{"compound": "gaseous IrF2⁻", "system": "triplet, anion of: iridium difluoride", "method": "PBE0-D3(BJ)//ωB97X-D3(BJ)", "remark": "the singlet is spin-contaminated, so the true gap is probably about twice this", "singlet–triplet electronic energy gap (ES − ET) [eV]": 0.40}
{"compound": "gaseous NiF⁺", "system": "triplet, cation of: nickel monofluoride", "method": "B2GP-PLYP-D3(BJ)//ωB97X-D3(BJ)", "remark": "the singlet is spin-contaminated, so the true gap is probably about twice this", "singlet–triplet electronic energy gap (ES − ET) [eV]": 0.64}
{"compound": "gaseous Te(OMe)⁺", "system": "triplet, cation of: methoxotellurium", "method": "ωB97M-V//ωB97X-D3(BJ)", "remark": "the singlet is spin-contaminated, so the true gap is probably about twice this", "singlet–triplet electronic energy gap (ES − ET) [eV]": 0.25}
{"compound": "gaseous VO(NH2)", "system": "name: amidooxovanadium", "method": "ωB97M-V//ωB97X-D3(BJ)", "remark": "the singlet is spin-contaminated, so the true gap is probably about twice this", "singlet–triplet electronic energy gap (ES − ET) [eV]": 0.39}
{"compound": "gaseous Mo(CO)2", "system": "name: dicarbonylmolybdenum", "method": "B2GP-PLYP-D3(BJ)//ωB97X-D3(BJ)", "remark": "the singlet is spin-contaminated, so the true gap may differ much; a ground state's spin is unsure", "singlet–triplet electronic energy gap (ES − ET) [eV]": 0.11}
{"compound": "gaseous Ir(PF3)⁺", "system": "triplet, cation of: (trifluorophosphine)iridium", "method": "PBE0-D3(BJ)//ωB97X-D3(BJ)", "remark": "the singlet is spin-contaminated, so the true gap is probably about twice this", "singlet–triplet electronic energy gap (ES − ET) [eV]": 0.23}
{"compound": "gaseous TiH⁺", "system": "triplet, cation of: titanium monohydride", "method": "r2SCAN-D4//ωB97X-D3(BJ)", "remark": "the singlet is spin-contaminated, so the true gap is probably about twice this", "singlet–triplet electronic energy gap (ES − ET) [eV]": 0.63}
{"compound": "gaseous Ni(MeCp)2", "system": "name: bis(methylcyclopentadienyl)nickel", "method": "ωB97M-V//ωB97X-D3(BJ)", "remark": "the singlet is spin-contaminated, so the true gap is probably about twice this", "singlet–triplet electronic energy gap (ES − ET) [eV]": 0.45}
{"compound": "gaseous Mo(EtCp)H2⁺", "system": "triplet, rearranged, cation of: (ethylcyclopentadienyl)dihydridomolybdenum", "method": "B2GP-PLYP-D3(BJ)//ωB97X-D3(BJ)", "singlet–triplet electronic energy gap (ES − ET) [eV]": 0.13, "ΔE_elec (quintet − triplet) [eV]": 0.37}
{"compound": "gaseous WH5⁺", "system": "triplet, rearranged, cation of: tungsten pentahydride", "method": "PBE0-D3(BJ)//ωB97X-D3(BJ)", "singlet–triplet electronic energy gap (ES − ET) [eV]": 0.25}
{"compound": "gaseous Ni(O2CH)⁻", "system": "triplet, anion of: (formato)nickel", "method": "B2GP-PLYP-D3(BJ)//ωB97X-D3(BJ)", "remark": "the singlet is spin-contaminated, so the true gap is probably about twice this; a ground state's spin is unsure", "singlet–triplet electronic energy gap (ES − ET) [eV]": 0.12}
{"compound": "gaseous VOCl2⁻", "system": "triplet, anion of: dichlorooxovanadium", "method": "B2GP-PLYP-D3(BJ)//ωB97X-D3(BJ)", "remark": "the singlet is spin-contaminated, so the true gap is probably about twice this", "singlet–triplet electronic energy gap (ES − ET) [eV]": 0.35}